DFT results

* monoclinic ZrO2 [P2_1/c], Ga_Zr-La_Zr associate: PBE0 (remark: the host may rearrange around Ga_Zr–La_Zr(0)) binding energy of the complex for Ga_Zr^{0} + La_Zr^{0} → (Ga_Zr-La_Zr)^{0} (positive if bound) 1.99 eV
* monoclinic HfO2, Nb_Hf-Vac_O associate: DFT-r2SCAN binding energy of the complex for Nb_Hf^{1-} + Vac_O^{2-} → (Nb_Hf-Vac_O)^{3-} (positive if bound) 0.66 eV
* alpha-quartz SiO2, S_O-K_i associate: PBE0 (remark: the host may rearrange around S_O–K_i(-1); the host may rearrange around K_i(-1)) binding energy of the complex for S_O^{0} + K_i^{1-} → (S_O-K_i)^{1-} (positive if bound) 0.67 eV
* ZrHfO4 [Pc], Al_Hf-Mg_Hf associate, an ordered alloy: DFT-HSE06 (remark: the host may rearrange around Al_Hf–Mg_Hf(+1); a lower state of Al_Hf–Mg_Hf(+1) may be missing; the host may rearrange around Al_Hf(+1); the host may rearrange around Mg_Hf(+1); a lower state of Mg_Hf(+1) may be missing) binding energy of the complex for Fermi level at the host's own trapped hole's level (positive if bound) 1.31 eV
* alpha-Al2O3 [R-3c], Hf_Al-Hf_Al associate: DFT-HSE06 binding energy of the complex for p-type limit, EF = Ev (positive if bound) -0.36 eV, binding energy of the complex for EF = Ev + Eg/2 (positive if bound) -0.36 eV, binding energy of the complex for neutral defects (positive if bound) 1.72 eV